Within PBEsol, a Zn_Fe center in Fe2Ni7 [P-62m] (site fraction 1/6) is found to have a length of lattice vector a of 6.752 Å, a c-axis length of 2.436 Å, a mean dopant–neighbour distance over the 11 closest atoms of 2.465 Å and a relative change in volume per atom of 0.355 %. ordered BeSe0.5Te0.5 [P-4m2] was studied in HSE06, where its length of lattice vector a equals 3.817 Å and its c-axis length equals 5.386 Å. Pd7In3 [C2/m] was studied in r2SCAN, where its length of lattice vector a equals 14.48 Å, its b lattice parameter equals 4.117 Å, its c-axis length equals 5.670 Å, its mass per unit volume equals 11.11 g cm⁻³, its mean nearest-neighbour (NN) spacing equals 2.750 Å and its angle between the a and c axes of the conventional cell equals 105.5 deg. TiRuRhZn [P4mm] was studied in r2SCAN, where its length of lattice vector a equals 3.057 Å, its c-axis length equals 5.946 Å, its mass per unit volume equals 9.482 g cm⁻³, its mean nearest-neighbour (NN) spacing equals 2.603 Å and its closest atom–atom distance equals 2.591 Å. SrAgVO4 [P21/m] was studied in PBEsol, where its length of lattice vector a equals 5.675 Å, its b lattice parameter equals 6.157 Å and its c-axis length equals 6.603 Å. A S_B center (site 2 of 2) in TaNb2AlB8 [P6/mmm] (site fraction 1/32) was studied in r2SCAN, where its length of lattice vector a equals 3.070 Å, its c-axis length equals 13.85 Å, its mean dopant–neighbour distance over the 3 closest atoms equals 2.013 Å and its relative change in volume per atom equals 3.966 %. Within r2SCAN, a Rb_Ba center in BaIn4Ga3 [P4/mmm] (site fraction 1/4) is found to have a length of lattice vector a of 4.955 Å, a c-axis length of 8.370 Å, a mean dopant–neighbour distance over the 18 closest atoms of 3.736 Å and a relative change in volume per atom of 0.071 %. Within r2SCAN, a W_V center in tetragonal rutile vanadium(IV) oxide (12.5% W doping) is found to have a length of lattice vector a of 4.583 Å, a c-axis length of 2.882 Å, a mean dopant–neighbour distance over the 6 closest atoms of 1.921 Å and a relative change in volume per atom of 3.321 %. Within r2SCAN, Ti3Ru2Fe [P4/mmm] is found to have a length of lattice vector a of 3.034 Å and a c-axis length of 9.080 Å. A Mg_In center (site 5 of 7) in In7P6Sb [Cm] (site fraction 1/21) was studied in r2SCAN, where its length of lattice vector a equals 7.288 Å, its b lattice parameter equals 4.208 Å, its c-axis length equals 24.58 Å, its mean dopant–neighbour distance over the 4 closest atoms equals 2.656 Å and its relative change in volume per atom equals -0.823 %. Rb2NaScBr6 [I4/m] was studied in r2SCAN, where its length of lattice vector a equals 7.652 Å and its c-axis length equals 11.23 Å. A Nb_V center (site 1 of 3) in V5Mo [P-3m1] (site fraction 1/30) was studied in r2SCAN, where its length of lattice vector a equals 4.260 Å, its c-axis length equals 5.253 Å, its mean dopant–neighbour distance over the 8 closest atoms equals 2.650 Å and its relative change in volume per atom equals 1.006 %.